Calculated properties

Within r2SCAN, tetragonal CuTc4Ti5 (#123) is found to have a formation energy per atom of -0.48 eV/atom.